Simulation summary

Q: What does LAK on r2SCAN geometries give for an O atom (bonded to 1 In and 2 Ga; 3.33 Å from the defect) at an O vacancy holding one H (charge +1; as H on metal; the missing O was bonded to 1 In and 2 Ga; nearest metals Ga at 1.9 Å, In at 2.3 Å, Ga at 2.5 Å, Ga at 2.8 Å and Ga at 3.5 Å) in amorphous In-Ga oxide (In:Ga = 1:2) (remark: such values missed their lab check; a learned potential made the glass; the sign means little, as η is near 1)?
A: The ¹⁷O quadrupolar coupling constant C_Q is -1.96 MHz.

Task: estimate the r2SCAN ΔSCF result for the Y–vacancy complex (Y_Hf–V_O) in monoclinic hafnium dioxide in P2_1/c (charge -1, on the O site with 3 Hf at 2.04 to 2.14 Å, atom: O with 2 Hf at 1.99 to 2.09 Å and 1 Y at 2.16 Å, 2.2 Å from the defect) (remark: such values missed their lab check).
Answer: O 1s core-level shift relative to the same site in the perfect crystal -0.60 eV, O 1s binding energy minus its site-averaged value in the defect-free lattice -0.84 eV, initial-state O 1s binding-energy shift with respect to the corresponding site in the pristine crystal -0.60 eV and screening contribution to the O 1s binding-energy shift with respect to the corresponding site in the pristine crystal 0.00 eV

Task: estimate the PBEsol ΔSCF on r2SCAN+rVV10 geometries result for a Ti atom (bonded to 4 Br, and to O of the surface) of intact adsorbed TiBr4 on α-cristobalite SiO2(101) slab terminated by 2.4 Me3SiO and 2.4 OH groups per nm² of surface (adsorbed at an areal density of 0.61/nm²) (remark: not checked against measurements; one of several forms of this termination; less sure, as electrons probably drifted into a level that the hole pulls down; less sure for a transition metal in a compound).
Answer: ΔEB(Ti 2p3/2) relative to Ti bound to 4 Br in TiBr4(g) -1.56 eV

Task: estimate the HSE result for interstitial O near the HfO2/Si(001) interface (8.0 Å into the Si from interface 2, the lower (001) face of Si against HfO2, bonded to 2 Si at charge 0) (remark: one site in one model).
Answer: total spin magnetization in charge state 0 0.00 Bohr magnetons, O–Si bond length, the shortest bond of the O atom, in charge state 0 1.612 Å and IAO atomic charge of O for the defect in charge state 0 -0.92 e

Task: estimate the r2SCAN+rVV10 result for a gain peak (mostly the antisymmetric stretch of H bonded to B and Mo) in the infrared difference spectrum (after less before, reacting groups only, field normal to the surface, 20 cm-1 line width) of the step BH3 → BH2* + H* on bare Mo(110) surface (cell area 1.1 nm²) (remark: not checked against measurements; the product may have lower forms).
Answer: gain in integrated IR intensity per cell, taken as that of one line of matching height 3.8 km/mol

Q: What does PBEsol on rescaled r2SCAN geometries give for a free-standing (0001) nanofilm (thickness 0.72 nm) of tantalum mononitride (TaN) in P-6m2 (5 atomic layers thick, Ta-terminated top and bottom, top side covered with 6.7 ordered H adatoms per nm²) (remark: functionals differ widely on its moments)?
A: The N(EF) per atom of the conductor is 0.322 states/(eV atom).

Q: What does HSE06 on r2SCAN geometries give for an H atom (neighbours Ga at 1.54 Å (which has 3 O); nearest O at 2.33 and 2.42 Å) at an O vacancy with one H 2.8 Å away (charge -1; as H on metal; the missing O was bonded to 3 Ga; the metals nearest to the vacant site are Ga at 1.5 Å, Ga at 1.6 Å, Ga at 2.3 Å, Ga at 2.9 Å and Ga at 3.1 Å) in non-crystalline Ga-Zn oxide of metal composition Ga:Zn = 5:1 (remark: such values missed their lab check, which had only other elements; a learned potential made the glass; metals trap two of the electrons)?
A: The ²H quadrupole coupling C_Q (eQV_zz/h) is 0.082 MHz and the electric-field-gradient (EFG) asymmetry η is 0.05.

Q: What does r²SCAN give for F migration by the interstitial mechanism in Os in P63/mmc (remark: not checked against measurements; reaching this path from the most stable site may cost more)?
A: The Em along [001] (no ZPE) is 1.14 eV and the [001] migration barrier ΔE_mig including zero-point vibrational energy (ZPVE) is 1.08 eV.

Q: What does r2SCAN+rVV10 + transition-state theory with a kT/h prefactor give for a regular Si-O bond near the interface of SiO2 on Si0.5Ge0.5(001) strained to Si (0.6 Å into the Si0.5Ge0.5 from interface 1, total charge 0, reaction: Si-O + H2O → Si-OH + H-O) (remark: one path at one site in one model; not checked against measurements)?
A: The log10(k_forward [s⁻¹]), ZPE included, at 125 °C is -5.8, the log10(k_forward [s⁻¹]), ZPE included, at 400 °C is 2.1, the log10 kr (s⁻¹, ZPE-corrected, T = 125 °C) is 7.6 and the log10 kr (s⁻¹, ZPE-corrected, T = 400 °C) is 10.0.

Q: What does HSE give for a N-on-B antisite in hexagonal boron nitride (at the measured lattice, charge +1, spin 1/2, about D3h symmetry, nucleus: B with 3 N at 1.44 to 1.46 Å, 4.35 Å from the atom with the most spin, mean of 3 alike)?
A: The e²qQ/h for ¹¹B is 3.70 MHz, the EFG asymmetry (Vxx − Vyy)/Vzz is 0.16 and the ∫(ρ↑ − ρ↓) dV over the atom's Voronoi cell is 0.002 electrons.

Task: estimate the LAK on r2SCAN geometries result for an O atom (bonded to 3 In and 1 Zn; 2.66 Å from the defect) at an O vacancy (charge +2; the missing O was bonded to 3 In; nearest metals In at 2.2 Å, In at 2.4 Å, In at 2.7 Å, Zn at 2.9 Å and In at 3.4 Å) in amorphous In-Zn oxide (In:Zn = 5:1) (remark: such values missed their lab check; a learned potential made the glass).
Answer: ¹⁷O quadrupolar coupling constant C_Q -0.71 MHz

Task: estimate the DD-RSH-CAM result for Pd incorporated on the Hf sublattice in ordered Hf0.5Zr0.5O2 in P-1 (chemically ordered alloy).
Answer: nearest-neighbour Pd–O distance, charge state 0 1.91 Å, Pd dopant offset from the lattice site at q = 0 0.30 Å, nearest-neighbour Pd–O distance, charge state -1 1.95 Å, Pd dopant offset from the lattice site at q = -1 0.30 Å, nearest-neighbour Pd–O distance, charge state -2 1.95 Å and Pd dopant offset from the lattice site at q = -2 0.80 Å